Q: What does LAK on r2SCAN geometries give for the nearest metal to an H on metal at interstitial H (charge -1) in indium gallium oxide (amorphous, 1 In per 2 Ga) (remark: such values missed their lab check; a learned potential made the glass; some sites include a lasting rearrangement of the glass; most sites probably have a lower form)?
A: The absolute ⁷¹Ga C_Q (mean of 22 sites where that metal is Ga) is 20.5 MHz, the min abs(C_Q) of ⁷¹Ga for 22 sites with Ga as that atom is 10.1 MHz, the highest gallium-71 quadrupolar coupling magnitude C_Q across 22 sites where the atom is gallium is 35.2 MHz, the std. dev. (1σ) of abs(C_Q) for ⁷¹Ga over 22 sites where the atom is Ga is 8.0 MHz, the mean ⁷¹Ga quadrupolar coupling strength C_Q (magnitude) over 8 sites bonded to 3 O and 1 H is 24.8 MHz and the mean ⁷¹Ga quadrupolar coupling strength C_Q (magnitude) over 12 sites bonded to 4 O and 1 H is 16.1 MHz.

Task: estimate the HSE06 on r2SCAN geometries result for a metal with a share of the trapped electrons at an O vacancy (charge 0) in gallium zinc oxide (amorphous, 1 Ga per 2 Zn) (remark: such values missed their lab check; a learned potential made the glass; some sites include a lasting rearrangement of the glass).
Answer: absolute ⁷¹Ga C_Q (mean of 27 sites where that metal is Ga) 20.8 MHz, min abs(C_Q) of ⁷¹Ga for 27 sites with Ga as that atom 5.7 MHz, highest gallium-71 quadrupolar coupling magnitude C_Q across 27 sites where the atom is gallium 31.0 MHz, std. dev. (1σ) of abs(C_Q) for ⁷¹Ga over 27 sites where the atom is Ga 7.5 MHz, mean ⁷¹Ga NQCC magnitude C_Q, averaged over the 24 sites bonded to 3 O 21.2 MHz and mean ⁷¹Ga NQCC magnitude C_Q, averaged over the 3 sites bonded to 4 O 17.9 MHz